Simulation summary

GGA-PBEsol predicts that a Sb dopant on a P site (next to 3 Mo and 3 Ta) in ordered Ta0.5Nb0.5Mo2P3 (P-6m2) (1 of 18 replaced) has a substitutional energy of 2.72 eV.
optB88-vdW predicts that the (100) surface of Ir3Zn7 (C2/m) (13.3 Å thin film) has a vacuum work function of 5.08 eV.